First-principles data

Formula  Case  Theory  Remark  Length of the defect's P-S bond [Å]
2H-MoS$_{2}$  ($\mathrm{P_{S}}$ + $\mathrm{V_{Mo}}$) complex, 2H polytype, at the measured lattice, charge -3, C1 but nearly Cs symmetry  HSE06  the structure may be metastable in r2SCAN  2.070